First-principles data

## rhombohedral LaLiSe2 (R-3m, No. 166)
r²SCAN results
computed direct gap E_g,dir: 2.850 eV

## monoclinic KrF3 (P2_1/c, No. 14)
HSE06+D3 results
cell volume per atom: 17.7 A^3/atom

## orthorhombic Mg2PbCdO4 (Pmm2, No. 25)
rev-vdW-DF2 results
electron effective mass: 0.51 m_e

## trigonal BiMgKI6 (P312, No. 149)
PBEsol+D3(BJ) results
electron effective mass: 1.11 m_e

## monoclinic PNO2F6 (C2/m, No. 12), at 0.5 GPa
LDA results
computed electronic band gap: 3.43 eV

## rhombohedral RbCd4P2Bi (R-3m, No. 166)
r²SCAN+rVV10 results
electronic density of states near the Fermi level (within about 0.2 eV): 0.097 states/eV per atom

## CdBiP (C2)
LDA results
electronic density of states near the Fermi level (within about 0.2 eV): 0.060 states/eV per atom

## wurtzite-stannite copper zinc silicon selenide, at 2 GPa
HSE results
photon energy at which the absorption coefficient reaches 10 μm⁻¹: 3.315 eV
R(589 nm): 24.26 %
refractive index at a wavelength of 589 nm: 2.941
k (589 nm): 0.031
refractive index at a wavelength of 193 nm: 2.613
k (193 nm): 1.568

## orthorhombic Mo2W3Ta3 (Cmm2, No. 35)
EAM (force field) results
lowest zone-center optical phonon frequency (negative if imaginary): 40.72 cm-1

## tetragonal Pd4RhSc5 (P4/mmm, No. 123), +1% isotropic strain within the (100) plane
GGA-PBEsol results
electronic density of states near the Fermi level (within about 0.2 eV): 0.641 states/eV per atom
mean in-plane normal stress in the tension-positive convention: 1.806 GPa

## 1T-hafnium(IV) sulfide (P-3m1, No. 164), uniaxial [0001] strain of +2%
r²SCAN+D3(BJ) results
directionally averaged hole effective mass (harmonic mean): 0.814 m_e
total energy per atom referenced to zero strain: 0.757 meV/atom
applied uniaxial stress (σ > 0 for tension): 0.628 GPa

## MoMnTe4 (P-3m1)
MGGAC results
electronic density of states near the Fermi level (within about 0.2 eV): 0.428 states/eV per atom
degree of spin polarisation around E_F: 56.97 %
largest local spin magnetic moment μ_spin: 3.658 μB